DFT results

* O₃Sc₂ (space group R3m, #160): PBEsol0 calculated min. direct gap 5.989 eV; vs experiment: O3Sc2 (bixbyite, Ia-3): band gap = 6.3 eV
* PtPdSi2 (space group Pmn21), +1.5% uniaxial strain along [010]: DFT (PBE) electronic DOS in a window of about ±0.2 eV centered on the Fermi energy 0.244 states/eV per atom
* IrCo5 (space group Cmmm), -2% uniaxial strain along [100]: DFT (PBEsol) cell length a 3.476 Å, cell parameter along the b axis 10.60 Å, c 3.579 Å, ρ_calc 12.27 g cm⁻³, mean distance to the closest neighbouring atom 2.441 Å, min. Co–1NN distance 2.409 Å
* GaGeSiO6 (space group P2), +1.5% biaxial strain in the (010) plane: DFT-LDA maximum first-shell Si–neighbour separation r_max 1.616 Å, εzz (z normal to the (010) plane) -2.186 %
* Cd₂O₃SZn₂ (space group P4/mmm, #123): LDA (VWN) calculated bandgap energy 0.00 eV
* AlB3N4 (space group P-6m2): r2SCAN+rVV10 mean atomic volume 10.6 Å^3/atom
* Al₂As₃GaInSb (space group P1, #1), P1 ordered phase, 54% dissimilar pairs: DFT-LDA (remark: doubtful: it includes the strain energy of another functional's geometry) formation energy per atom -0.31 eV/atom
* SrHfSb6 (space group Cm): LAK calculated bandgap energy 0.00 eV